Calculated properties

- MoPdSe4 (P2/m, #10): r2SCAN+rVV10 average of the 6 shortest interatomic distances from the Pd site 2.541 Å
- PdSe4W (P2/m, #10): rev-vdW-DF2 average of the 6 shortest interatomic distances from the Pd site 2.569 Å
- MgPdTe4 (P21/c): PBEsol average of the 6 shortest interatomic distances from the Pd site 2.738 Å